Crystal & Symmetry & System & Functional & Remark & Result \\
\hline
near-interface Si vacancy in Si3N4/Si(111) & - & 4.6 Å into the Si from interface 1, Si coordination 4 & hybrid DFT (HSE06) & one site in one model & total spin magnetic moment (q = -1) 1 Bohr magnetons; d(Si–Si), shortest across the vacancy in the -1 charge state 2.73 Å; largest Hirshfeld-projected spin on any one atom, an Si atom, charge state -1 0.29 Bohr magnetons \\
clean In0.5Ga0.5As(110) surface & - & etch step *Ga + *AsH2 + HF(g) → *Ga-F + AsH3(g) (HF turning AsH2 into AsH3, with its F going to Ga; once the site has reacted with 2 HF), 1.46 nm² surface cell & HSE06-D3(BJ)//r2SCAN+rVV10 & its k-points omit Γ, so the gap may be too wide; the alloy is an ordered stand-in; the saddle covers only a later part of the step & calculated thin-slab band gap including surface states at the transition state 2.05 eV \\
baddeleyite-type hafnium oxide & - & Sn_Hf-Li_i associate, charge 0, spin 1/2, about C1 symmetry, nucleus: Hf with 7 O at 2.03 to 2.27 Å, 3.94 Å from the atom with the most spin & r2SCAN on HSE06 geometries & this charge is never the stable one; the isotropic part lacks core polarization & isotropic hyperfine coupling constant of ¹⁷⁷Hf 8.85 MHz; ¹⁷⁷Hf anisotropic hyperfine parameter b (A∥ = a + 2b) 0.70 MHz \\
amorphous In-Ga-Zn oxide (In:Ga:Zn = 4:1:1) & - & O atom (of a hydroxyl; neighbours Ga at 1.94 Å (which has 4 O), In at 2.20 Å (3 O), In at 2.32 Å (6 O); H at 1.019 Å; 1.02 Å from the defect) at interstitial H (charge -1; as a hydroxyl; nearest metals Ga at 2.5 Å, Ga at 2.5 Å, In at 2.6 Å, In at 2.7 Å and In at 2.8 Å) & HSE06 ΔSCF on r2SCAN geometries & a learned potential made the glass; the structure isn't a minimum in HSE06; metals trap two of the electrons, and in HSE06 such forms are almost never as stable as charge +1; without the cell's charged background, about 0.2 eV higher per unit of positive charge & core-electron binding energy shift ΔCEBE of O 1s from the O mean in the defect-free film 1.98 eV \\
cyclohexa-1,3-diene on Ru(0001) pre-covered with C2H5 at 4.9 per nm² & - & 1.02 nm² cell, chd: 1,3-cyclohexadiene & rev-vdW-DF2 & the layer has a lower arrangement that the search missed; the search may have missed a lower arrangement of the layer & nearest surface Ru distance from adsorbate C 2.16 Å; length of the longest C-C bond within the adsorbed species 1.52 Å; d_C–H of the adsorbed species 1.14 Å \\
the reaction SiH2I2* → SiH2I* + I* on Co/Si-terminated CoSi(100) precovered with 1.3 iPr-amd per nm² & - & 1.56 nm² cell, iPr-amd: N,N'-diisopropylacetamidinate & optB88-vdW//rev-vdW-DF2 & the same calculation in rev-vdW-DF2 missed its lab check on clean surfaces' barriers & activation energy from the adsorbed reactant 0.58 eV; reverse activation energy relative to the separately adsorbed products 1.51 eV; transition-state energy referenced to the vapor-phase reactant -1.51 eV \\
the reaction MoCl4* → MoCl3* + Cl* on Mo(321) precovered with 12.6 NH per nm² & - & 1.11 nm² cell & harmonic transition-state theory on optB88-vdW//rev-vdW-DF2 & the same calculation in rev-vdW-DF2 missed its lab check on clean surfaces' barriers; any barrier to entering the layer is left out; may be too fast, as any rise to the separated fragments isn't counted & log₁₀ of the reaction probability per gas-surface collision at 300 °C, without blocking by the layer 0.0 \\
Zn segregated to the coincidence interface between Ru(0001) and N-terminated wurtzite AlN(000-1) & - & solute coverage 1 atom per 0.76 nm², 4:3 coincidence cell, 30° rotation, AlN strained 0.5% and 0.5% & DFT (PBEsol) & the same calculation in r2SCAN missed its lab check; an idealized interface, with no sites tried inside the AlN; includes a transfer of charge that parted faces wouldn't have & Rice-Wang ΔW_sep per solute, solute retained on the cleaved AlN surface (< 0 embrittling) -2.10 eV \\
amorphous In-Zn oxide (In:Zn = 1:1) & - & O atom (bonded to 3 In and 1 Zn; 3.08 Å from the defect) at interstitial H (charge -1; as a hydroxyl; nearest metals Zn at 2.3 Å, In at 2.5 Å, Zn at 2.5 Å, Zn at 2.7 Å and In at 3.0 Å) & DFT (r2SCAN) & not checked against measurements; a learned potential made the glass; it may ionize in a larger cell; metals trap two of the electrons, and in HSE06 such forms are almost never as stable as charge +1; includes a lasting rearrangement of the glass; without the cell's charged background, about 0.2 eV higher per unit of positive charge; with the core hole its sign may differ & initial-state O 1s core-level binding energy shift relative to the O average in the defect-free film 0.21 eV; initial-state contribution to the O 1s binding energy shift, referenced to the same atom with no defect present 0.19 eV \\
silicon carbide (SiC) & No. 186 & B substituting for Si at the C-core vacancy-type Frank partial dislocation, 4H polytype, b = 1/4[0001], ξ along ⟨11-20⟩, faulted (0001) plane, lowest-energy core among those searched, 12.3 Å line length per defect & HSE06 on r2SCAN geometries & not checked against measurements & most stable charge state at the dislocation core with the Fermi level at mid-gap 0.00 e; lowest-formation-energy charge state in the bulk crystal, E_F at midgap -1 e; core-site defect level (+1/0) above bulk E_v 1.46 eV; core-site defect level (0/-1) above bulk E_v 2.10 eV; Fermi level above the bulk VBM at which the defect in the bulk changes between charge states 0 and -1 0.15 eV \\
N on O's site near the interface of SiO2 on the polar faces of GaN & - & 2.3 Å into the amorphous SiO2 from interface 1, the Ga face, (0001), of GaN against SiO2, at a site bonded to 2 Si & TASK & one site in one model; the same calculation in HSE06 missed its lab check & defect effective U parameter centered on charge state 0 1.34 eV \\
OH-terminated amorphous InGaZnO4 (6.9 OH nm⁻²) & - & Sn atom (in C3H10NOSn; bonded to O, C and N, and to 2 O of the surface) of the adsorbed product of the step O-SnMe(NMe2)2* + H2O → O-SnMe(NMe2)(OH)* + HNMe2 (earlier: SnMe(NMe2)3 binds at O-H and loses NMe2 as HNMe2), at a coverage of 0.86/nm² & HSE06 ΔSCF on r2SCAN+rVV10 geometries & its lab check passed, but had no case like this; one small patch, and a learned potential made the glass; the surface is metastable, as it has a lower form; its calibration, in a metal, may not carry over; the product may have lower forms & Sn 3d5/2 core ionization energy (relative to the vacuum level of the surface with no adsorbate, calibrated using one experimental peak) 491.77 eV \\
stibnite antimony trisulfide & - & Pt_i, μ_i = μ_i(pure element) for every species & rev-vdW-DF2 with HSE06 band edges & a lower state may be missing; not checked against measurements & defect formation energy at mid-gap 0.57 eV; defect charge state q (E_F at midgap) 0.00 e \\
Ru(EtCp)2 adsorbed on fluorinated bixbyite Y2O3(111), with 3.1 bridging F per nm² & - & coverage 0.52 per nm², intact & r2SCAN+rVV10 & - & minimum C-Y distance between adsorbate C and surface Y 3.04 Å; largest Δd(Ru-C) on adsorption -0.042 Å; largest change in C–C bond distance upon adsorption 0.012 Å \\
cleavage of CH3CHCH2* into CH2CHCH2* and H* on the Al/Cu-terminated (101) surface of θ-phase CuAl2 & - & - & harmonic transition-state theory on RPBE//rev-vdW-DF2 & - & base-10 logarithm of the reactive sticking coefficient at 300 °C -11.2 \\
bare wurtzite ZnO(10-10) & - & ordered monolayer of the amine C8H19N (R-NH2 → RNH2*, R = octyl) & BEEF-vdW on rev-vdW-DF2 geometries & not checked against measurements; a small difference, which magnifies errors & ΔE_rxn per additional molecule for a coverage change from 2.98 to 3.98 nm⁻² (exothermic if negative) -1.2 eV; ΔE_rxn per additional molecule for a coverage change from 3.98 to 4.47 nm⁻² (exothermic if negative) -0.5 eV \\
water-mediated, AcOH-assisted scission of the Si–N bond in Si(OH)3–N(SiH3)2 (silicon nitride cluster model) in aqueous solution & - & associative pathway, 3 additional explicit waters, etchant concentration 1 mol/L & PBE0-D3(BJ)/SMD//B3LYP-D4 & this method missed its lab check; ωB97M-V's Si-N barriers are far below those from measured etch rates & overall free-energy barrier ΔG‡ (25 °C, largest climb from the reactants or any earlier minimum) 78.8 kJ mol⁻¹; log10 of the per-bond transition state theory rate in s⁻¹ at 25 °C in 1 M etchant -1.0 \\
TiCl4* → TiCl3* + Cl* on Al-terminated Al3Ti(110) with 17.1 Al/nm² preadsorbed & - & surface cell area 1.4 nm² & r2SCAN+rVV10//rev-vdW-DF2 & the same calculation in rev-vdW-DF2 missed its lab check on clean surfaces' barriers; DFT didn't follow the whole path & transition-state energy referenced to the vapor-phase reactant -0.49 eV; TS energy shift, covered minus clean surface, gas-referenced 1.46 eV \\
m-zirconia & - & Ga_Zr, charge 0, spin 1/2, about C1 symmetry, nucleus: Zr with 7 O at 2.03 to 2.28 Å, 2.28 Å from the atom with the most spin & hybrid DFT (HSE06) & a lower, rearranged state exists; the isotropic part lacks core polarization & axial hyperfine parameter b of ⁹¹Zr (defined by A∥ = a + 2b) 0.62 MHz \\
additional C atom in a-TaC & - & zero-point energy omitted, average of the model structures & RPBE on rescaled r2SCAN geometries & not checked against measurements; the glass itself settled at a site, which makes this unsure; a cell of the glass isn't fully settled; the settled glass's own saddles weren't calculated, which makes the barrier unsure; a most stable site has a host atom moved to another place, and a lower one may have been missed; the chain of hops may not join up in DFT; exchange with the host's own atoms wasn't searched, and may be easier; for H in metallic glasses such barriers are mostly above the measured ones; a learned potential made the glass & activation energy for diffusion 2.96 eV \\
a C vacancy near the interface of SiO2 on the polar faces of 4H-SiC (model 3) & - & 5.8 Å into the 4H-SiC from interface 2, the C face, (000-1), of 4H-SiC against SiO2, at a site bonded to 4 Si & TASK & one site in one model; a metastable level in HSE06; the same calculation in HSE06 missed its lab check & 0/-1 trap level above the valence band edge of 4H-SiC 2.58 eV; -1/-2 trap level above the valence band edge of 4H-SiC 2.29 eV \\
SiCl4* → SiCl3* + Cl* on Si-terminated tetragonal WSi2(112) with 14.5 preadsorbed Si atoms/nm² & - & surface cell area 1.24 nm² & rev-vdW-DF2 & this method missed its lab check on clean surfaces' barriers; an adsorbed state may be short-lived; the search may have missed a lower arrangement of the layer; the saddle is mainly another motion than the bond's breaking & activation energy from the adsorbed reactant 0.42 eV \\
clean Cu(111) & - & C atom (in C2H5; bonded to 2 H and C, and to 3 Cu of the surface) of the adsorbed product of the step ZnEt* → Zn* + Et* (earlier: ZnEt2 dissociates at its bond to Et), at a coverage of 1.14/nm² & r2SCAN ΔSCF on r2SCAN+rVV10 geometries & its lab check passed, but had no case like this; the product may have lower forms & C 1s BE (vs. E_F, one-point calibration to experiment) 283.69 eV \\
F-43m ZnSe containing 6.9×10²⁰ cm⁻³ of Li_Zn defects (3.12% of Zn sites) & - & without spin-orbit coupling, periodic arrangement of neutral dopant atoms, undoped bulk r2SCAN cell dimensions & HSE06 on r2SCAN geometries & this method missed its lab check & calculated band gap change of the undoped host at the same hole concentration in a jellium background -0.003 eV; shift of the absorption edge to higher energy in the dopant-free host with the same number of holes in jellium 0.280 eV; optical effective mass of the undoped host with the same number of holes in a jellium background 0.668 m₀; bare plasma frequency ω_p of the pristine host at equal hole density in a uniform neutralising background 1.19 eV \\